Calculated properties

compound; symmetry; case; functional; remark; result
Sr₆CdSn(BO₃)₆; R3̄, #148; electrons; HSE06 + spin-orbit coupling; -; "Seebeck coefficient at 600 K (doping 1e+18 per cm³) -510 μV/K; Seebeck coefficient at 600 K (doping 1e+19 per cm³) -314 μV/K; Seebeck coefficient at 600 K (doping 1e+20 per cm³) -136 μV/K"
B2 IrAl; Pm3̄m, #221; holes; HSE06 + spin-orbit coupling; -; "Seebeck coefficient at 600 K (doping 1e+18 per cm³) -6 μV/K; Seebeck coefficient at 600 K (doping 1e+19 per cm³) -6 μV/K; Seebeck coefficient at 600 K (doping 1e+20 per cm³) -6 μV/K; Seebeck coefficient at 600 K (doping 1e+21 per cm³) -5 μV/K"
calcium gluconate; C2, #5; electrons; r²SCAN + spin-orbit coupling; The electrons are so heavy that they may hop rather than move in bands, which the calculation assumes; "Seebeck coefficient at 600 K (doping 1e+18 per cm³) -734 μV/K; Seebeck coefficient at 600 K (doping 1e+19 per cm³) -535 μV/K; Seebeck coefficient at 600 K (doping 1e+20 per cm³) -336 μV/K; Seebeck coefficient at 600 K (doping 1e+21 per cm³) -134 μV/K"
BaSn₃O₄; P6̄2c, #190; electrons; HSE06 + spin-orbit coupling; -; "Seebeck coefficient at 600 K (doping 1e+18 per cm³) -583 μV/K; Seebeck coefficient at 600 K (doping 1e+19 per cm³) -389 μV/K; Seebeck coefficient at 600 K (doping 1e+20 per cm³) -225 μV/K; Seebeck coefficient at 600 K (doping 1e+21 per cm³) -105 μV/K"
Ge3Sb2O9; P63/m; electrons; HSE06 + spin-orbit coupling; -; "Seebeck coefficient at 600 K (doping 1e+18 per cm³) -663 μV/K; Seebeck coefficient at 600 K (doping 1e+19 per cm³) -465 μV/K; Seebeck coefficient at 600 K (doping 1e+20 per cm³) -269 μV/K; Seebeck coefficient at 600 K (doping 1e+21 per cm³) -88 μV/K"
RbCdAuS₂; Pcca, #54; holes; HSE06 + spin-orbit coupling; -; "Seebeck coefficient at 600 K (doping 1e+18 per cm³) 591 μV/K; Seebeck coefficient at 600 K (doping 1e+19 per cm³) 394 μV/K; Seebeck coefficient at 600 K (doping 1e+20 per cm³) 207 μV/K; Seebeck coefficient at 600 K (doping 1e+21 per cm³) 84 μV/K"
BiScSe₃; P2₁/m, #11; holes; HSE06 + spin-orbit coupling; -; "Seebeck coefficient at 600 K (doping 1e+18 per cm³) 540 μV/K; Seebeck coefficient at 600 K (doping 1e+19 per cm³) 342 μV/K; Seebeck coefficient at 600 K (doping 1e+20 per cm³) 152 μV/K; Seebeck coefficient at 600 K (doping 1e+21 per cm³) 47 μV/K"
Zn(NO₃)₂·2H₂O; P2₁/c, #14; electrons; r²SCAN + spin-orbit coupling; The electrons are so heavy that they may hop rather than move in bands, which the calculation assumes; "Seebeck coefficient at 600 K (doping 1e+18 per cm³) -806 μV/K; Seebeck coefficient at 600 K (doping 1e+19 per cm³) -607 μV/K; Seebeck coefficient at 600 K (doping 1e+20 per cm³) -408 μV/K; Seebeck coefficient at 600 K (doping 1e+21 per cm³) -208 μV/K"
GaSnSbO₆; P3̄1c, #163; electrons; HSE06 + spin-orbit coupling; -; "Seebeck coefficient at 600 K (doping 1e+18 per cm³) -394 μV/K; Seebeck coefficient at 600 K (doping 1e+19 per cm³) -204 μV/K; Seebeck coefficient at 600 K (doping 1e+20 per cm³) -65 μV/K"
germanium(II) oxide; Pbcm, #57; electrons; r²SCAN + spin-orbit coupling; -; "Seebeck coefficient at 600 K (doping 1e+18 per cm³) -624 μV/K; Seebeck coefficient at 600 K (doping 1e+19 per cm³) -426 μV/K; Seebeck coefficient at 600 K (doping 1e+20 per cm³) -235 μV/K; Seebeck coefficient at 600 K (doping 1e+21 per cm³) -89 μV/K"
cubic barium disilicide; -; electrons; r²SCAN + spin-orbit coupling; The undoped crystal's own electrons and holes change the coefficient by 10 μV/K or more up to 10¹⁹ per cm³ at 300 K, up to 10²⁰ at 600 K and up to 10²¹ at 900 K, and the second set's often at heavier doping and lower temperature too. Those values, of which some even have their sign reversed, hang on the gap, and on giving electrons and holes the same relaxation time. r2SCAN usually makes a gap too narrow. HSE06 gives these bands a gap of 0.36 eV; "Seebeck coefficient at 600 K (doping 1e+18 per cm³) 130 μV/K; Seebeck coefficient at 600 K (doping 1e+19 per cm³) 98 μV/K; Seebeck coefficient at 600 K (doping 1e+20 per cm³) -179 μV/K; Seebeck coefficient at 600 K (doping 1e+21 per cm³) -145 μV/K"
calcium magnesium oxide; Pnma, #62; holes; HSE06 + spin-orbit coupling; -; "Seebeck coefficient at 600 K (doping 1e+18 per cm³) 759 μV/K; Seebeck coefficient at 600 K (doping 1e+19 per cm³) 561 μV/K; Seebeck coefficient at 600 K (doping 1e+20 per cm³) 363 μV/K; Seebeck coefficient at 600 K (doping 1e+21 per cm³) 174 μV/K"
YWN₃; R3c, #161; electrons; r²SCAN + spin-orbit coupling; -; "Seebeck coefficient at 600 K (doping 1e+18 per cm³) -683 μV/K; Seebeck coefficient at 600 K (doping 1e+19 per cm³) -485 μV/K; Seebeck coefficient at 600 K (doping 1e+20 per cm³) -288 μV/K; Seebeck coefficient at 600 K (doping 1e+21 per cm³) -105 μV/K"
MgAl10O16; R3m; holes; HSE06 + spin-orbit coupling; -; "Seebeck coefficient at 600 K (doping 1e+18 per cm³) 782 μV/K; Seebeck coefficient at 600 K (doping 1e+19 per cm³) 583 μV/K; Seebeck coefficient at 600 K (doping 1e+20 per cm³) 384 μV/K; Seebeck coefficient at 600 K (doping 1e+21 per cm³) 183 μV/K"
Mg₂Cd₂Te₃Se; C2, #5; electrons; r²SCAN + spin-orbit coupling; -; "Seebeck coefficient at 600 K (doping 1e+18 per cm³) -358 μV/K; Seebeck coefficient at 600 K (doping 1e+19 per cm³) -174 μV/K; Seebeck coefficient at 600 K (doping 1e+20 per cm³) -55 μV/K"
Ba₃Bi₂O₈; R3̄m, #166; holes; r²SCAN + spin-orbit coupling; -; "Seebeck coefficient at 600 K (doping 1e+18 per cm³) 726 μV/K; Seebeck coefficient at 600 K (doping 1e+19 per cm³) 528 μV/K; Seebeck coefficient at 600 K (doping 1e+20 per cm³) 334 μV/K; Seebeck coefficient at 600 K (doping 1e+21 per cm³) 170 μV/K"
AuInSe₂; I4̄2m, #121; electrons; r²SCAN + spin-orbit coupling; -; "Seebeck coefficient at 600 K (doping 1e+18 per cm³) -504 μV/K; Seebeck coefficient at 600 K (doping 1e+19 per cm³) -312 μV/K; Seebeck coefficient at 600 K (doping 1e+20 per cm³) -163 μV/K; Seebeck coefficient at 600 K (doping 1e+21 per cm³) -66 μV/K"
rhombohedral bismuth iodide; -; electrons; HSE06 + spin-orbit coupling; -; "Seebeck coefficient at 600 K (doping 1e+18 per cm³) -604 μV/K; Seebeck coefficient at 600 K (doping 1e+19 per cm³) -406 μV/K; Seebeck coefficient at 600 K (doping 1e+20 per cm³) -214 μV/K; Seebeck coefficient at 600 K (doping 1e+21 per cm³) -54 μV/K"
hexagonal rubidium antimonide; -; electrons; r²SCAN + spin-orbit coupling; The undoped crystal's own electrons and holes change the coefficient by 10 μV/K or more up to 10¹⁸ per cm³ at 600 K and up to 10¹⁹ at 900 K, and the second set's often at heavier doping and lower temperature too. Those values hang on the gap, and on giving electrons and holes the same relaxation time. r2SCAN usually makes a gap too narrow. HSE06 gives these bands a gap of 0.59 eV; "Seebeck coefficient at 600 K (doping 1e+18 per cm³) -289 μV/K; Seebeck coefficient at 600 K (doping 1e+19 per cm³) -177 μV/K; Seebeck coefficient at 600 K (doping 1e+20 per cm³) -62 μV/K"
TlErSe₂; R3̄m, #166; holes; r²SCAN + spin-orbit coupling; -; "Seebeck coefficient at 600 K (doping 1e+18 per cm³) 431 μV/K; Seebeck coefficient at 600 K (doping 1e+19 per cm³) 240 μV/K; Seebeck coefficient at 600 K (doping 1e+20 per cm³) 89 μV/K"
ordered Mg₀.₅Hg₀.₅Se; Pmn2₁, #31; holes; HSE06 + spin-orbit coupling; -; "Seebeck coefficient at 600 K (doping 1e+18 per cm³) 586 μV/K; Seebeck coefficient at 600 K (doping 1e+19 per cm³) 388 μV/K; Seebeck coefficient at 600 K (doping 1e+20 per cm³) 193 μV/K; Seebeck coefficient at 600 K (doping 1e+21 per cm³) 60 μV/K"
BaAgScSe₂S; Cmcm, #63; electrons; r²SCAN + spin-orbit coupling; -; "Seebeck coefficient at 600 K (doping 1e+18 per cm³) -595 μV/K; Seebeck coefficient at 600 K (doping 1e+19 per cm³) -398 μV/K; Seebeck coefficient at 600 K (doping 1e+20 per cm³) -213 μV/K; Seebeck coefficient at 600 K (doping 1e+21 per cm³) -81 μV/K"
SrZn₂Sb₂; P3̄m1, #164; electrons; r²SCAN + spin-orbit coupling; The undoped crystal's own electrons and holes change the coefficient by 10 μV/K or more up to 10¹⁹ per cm³ at 300 K, up to 10¹⁹ at 600 K and up to 10²⁰ at 900 K, and the second set's often at heavier doping and lower temperature too. Those values hang on the overlap, and on giving electrons and holes the same relaxation time. r2SCAN can close a real gap. HSE06 gives these bands a gap of 0.13 eV; "Seebeck coefficient at 600 K (doping 1e+18 per cm³) -41 μV/K; Seebeck coefficient at 600 K (doping 1e+19 per cm³) -50 μV/K; Seebeck coefficient at 600 K (doping 1e+20 per cm³) -60 μV/K"
Ag₅VO₄F₂; Amm2, #38; electrons; r²SCAN + spin-orbit coupling; The undoped crystal's own electrons and holes change the coefficient by 10 μV/K or more up to 10¹⁸ per cm³ at 900 K, and the second set's often at heavier doping and lower temperature too. Those values hang on the gap, and on giving electrons and holes the same relaxation time. r2SCAN usually makes a gap too narrow. HSE06 gives these bands a gap of 1.97 eV; "Seebeck coefficient at 600 K (doping 1e+18 per cm³) -638 μV/K; Seebeck coefficient at 600 K (doping 1e+19 per cm³) -440 μV/K; Seebeck coefficient at 600 K (doping 1e+20 per cm³) -245 μV/K; Seebeck coefficient at 600 K (doping 1e+21 per cm³) -77 μV/K"